DFT results

## isolated neutral Ga–In atom pair, lowest electronic state identified
scalar-relativistic r2SCAN results
relative energy E_rel of the second-lowest vs. the lowest electronic configuration found at 1.8 Å: 0.99 eV
relative energy E_rel of the second-lowest vs. the lowest electronic configuration found at 2 Å: 0.94 eV
relative energy E_rel of the second-lowest vs. the lowest electronic configuration found at 2.2 Å: 0.76 eV
relative energy E_rel of the second-lowest vs. the lowest electronic configuration found at 2.4 Å: 0.36 eV

## an O vacancy near the interface of amorphous Al2O3 on amorphous InGa3Zn2O8, 2.3 Å into the amorphous InGa3Zn2O8 from interface 2, total charge +2, reaction: H in the O vacancy + H on a nearby anion → the vacancy + H2
HSE06 + transition-state theory with a kT/h prefactor results
remark: one path at one site in one model; the H2 is bound to the site; may include a change elsewhere in the stack; more than one step, with one saddle converged; the reactants have a lower arrangement; not checked against measurements
log10 kf (kf in s⁻¹, ZPE-corrected) at 125 °C: -4.7
log10 kf (kf in s⁻¹, ZPE-corrected) at 400 °C: 2.7

## gaseous TaI, name: tantalum monoiodide
ωB97M-V//ωB97X-D3(BJ) results
remark: not checked against measurements; includes a large, rough spin-orbit shift; a ground state's spin is unsure; not a one-electron transition, so may not be a spectrum's first strong band; probably a little low, as the bonds to iodine come out too short
vertical electron affinity: 1.79 eV

## polar orthorhombic Hf0.5Zr0.5O2 with Ge substituting for 9.38% of the cations, fully relaxed (zero stress), one Zr15Hf14Ge3O64 SQS realization, single ferroelectric domain, Voigt axes 1 ∥ long lattice vector and 3 ∥ P counted from fluorite
DFT (r2SCAN) results
remark: not checked against measurements
piezoelectric stress constant e33: -2.18 C/m²
piezoelectric stress constant e31: -3.27 C/m²
piezoelectric stress constant e32: -1.86 C/m²
piezoelectric stress constant e15: -0.64 C/m²
piezoelectric stress constant e24: 1.02 C/m²

## isolated neutral Ne–Cd atom pair, energy: CM frame, scattering: classical, potential: repulsive part, state: lowest found
scalar-relativistic LDA results
remark: not checked against measurements
momentum-transfer cross section at 100 eV: 3.40 Å²
momentum-transfer cross section at 300 eV: 1.97 Å²
momentum-transfer cross section at 1000 eV: 0.974 Å²
momentum-transfer cross section at 3000 eV: 0.457 Å²

## gas-phase reaction BiPh3 + H2O → BiPh2(OH) + C6H6
r2SCAN-D4//PBE0-D3(BJ) results
remark: not checked against measurements; the barrier from the reactants' complex may be much higher
one-step enthalpic barrier at 298 K, measured from the isolated reactants: 110.2 kJ mol⁻¹

## gas-phase reaction HfCl4 + Si(OH)(NH2)3 → Hf(OSi(NH2)3)Cl3 + HCl, second reactant: a molecular model of a silanol on nitride; surface modeled: silicon nitride
CCSD(T)//ωB97X-D3(BJ) results
remark: not checked against measurements; the new group bends back onto the metal, which a surface may not allow
enthalpy change from reactants to products at 298 K: -51.1 kJ mol⁻¹

## 4H-SiC, Si-Sc pair (SiC–ScSi), 4H polytype, charge state 0, C_3v symmetry
DFT (r2SCAN) results
average distance between the defect Si atom and 3 neighboring Si atoms: 2.168 Å
net μ_spin: 1 μB

## Σ7 (321)[-111] symmetric tilt grain boundary in fluorite CoSi2
DFT (r2SCAN) results
remark: not checked against measurements; may include another fault beside the boundary; a lower structure may exist
GB energy: 1.311 J/m^2
ΔV/A: 0.16 Å

## gaseous IrO2Br2, name: dibromodioxoiridium
binary-encounter-Bethe (BEB) theory on Hartree-Fock orbitals with an ωB97M-V threshold results
remark: not checked against measurements; its ionization threshold is unsure; Hartree-Fock's electronic state may differ from DFT's
electron-impact ionization rate constant (Maxwellian EEDF, Te = 2 eV): 2.6e-16 m³/s
electron-impact ionization rate constant (Maxwellian EEDF, Te = 3 eV): 2.4e-15 m³/s
electron-impact ionization rate constant (Maxwellian EEDF, Te = 5 eV): 1.7e-14 m³/s
electron-impact ionization rate constant (Maxwellian EEDF, Te = 10 eV): 9.1e-14 m³/s

## gaseous AsOBr, name: bromooxoarsenic
ωB97M-V//ωB97X-D3(BJ) results
ΔE for cation relaxation from the neutral equilibrium structure: -0.18 eV
ΔE for anion relaxation from the neutral equilibrium structure: -0.27 eV

## CH2C(O)CHC(CH)O(ads) → CH2C(O)CHCO(ads) + CH(ads) on Rh(111)
rev-vdW-DF2 results
remark: not checked against measurements
ΔrE for separately adsorbed species: -0.68 eV